Simulation summary

[rVV10] C₄H₄Cl₂HgN₂O [P2₁/c], at 4.5 GPa: m_e* = 1.46 m₀
[GLLB-SC] Si4H8N2S2 [C2/c], -3% biaxial strain in the (100) plane: m_e* = 1.90 m₀
[MS-PBEl] C7H5AtO2 [P21]: m_e* = 4.42 m₀
[LMBJ] AsP₂S₆Tl [P2₁] (remark: doubtful): m_e* = 2.92 m₀
[r²SCAN+rVV10] CaPtO3 [P63mc]: m_e* = 3.03 m₀
[r²SCAN+D3(BJ)] O₆Se₂Zr [P3̄m1], (0001) plane strained biaxially by +3%: m_e* = 0.82 m₀
[PBEsol] Mg₃Se₅TeZn₃ [P3m1]: m_e* = 0.13 m₀
[LMBJ] ordered Mg₀.₅Zn₀.₂₅Hg₀.₂₅S₀.₂₅Se₀.₇₅ [Pm]: m_e* = 0.21 m₀
[r²SCAN] AlBiHfPt₂Zr [I4̄], uniaxially strained by +2% along [001]: m_e* = 0.69 m₀
[r²SCAN] C4Si [R3m], -1.2% uniaxial strain along [0001]: m_e* = 0.43 m₀
[rSCAN] O₆Si₂Ti [C2] (remark: doubtful): m_e* = 6.87 m₀
[PBEsol] barium zirconium lead oxide BaZrPbO₅ [C2/c]: m_e* = 0.35 m₀
[r²SCAN] tungsten oxide WO₃ [P4̄2₁m], uniaxially strained by -0.8% along [001] (remark: doubtful): m_e* = 0.39 m₀ [experimental value: unstrained WO3 (P21/c): electron mass 0.9 m_e (298 K, approximate value)]
[TASK] KMg4PAs2 [P4/mmm], at 4 GPa: m_e* = 0.33 m₀
[r²SCAN+D3(BJ)] SnS2 [R-3m], at 1 GPa: m_e* = 0.45 m₀
[LDA] CSe2 [Pnma]: m_e* = 1.41 m₀
[HSE06] strontium sulfide SrS₃ [Aea2] (remark: doubtful: two programs disagree under PBEsol): m_e* = 0.79 m₀
[r²SCAN+D3(BJ)] GeBr4 [I-42m] (remark: doubtful): m_e* = 1.64 m₀
[HSE06] magnesium zinc selenide Mg₃Zn₄Se₇ [R3m]: m_e* = 0.16 m₀
[BLYP] strontium yttrium fluoride SrYF₅ [C2/c]: m_e* = 0.90 m₀
[LDA] Lu2Ge2O5 [P-3m1]: m_e* = 0.36 m₀
[r²SCAN+rVV10] BiY2FeO6 [R3] (remark: not the ground state; doubtful): m_e* = 3.57 m₀
[r²SCAN] rubidium nickel chloride Rb₂NiCl₅ [I4mm]: m_e* = 2.78 m₀
[r²SCAN] rubidium chloride RbCl [R3m]: m_e* = 0.44 m₀ [experimental value: RbCl (rock salt, Fm-3m): electron mass 1.04 m_e (polaron mass)]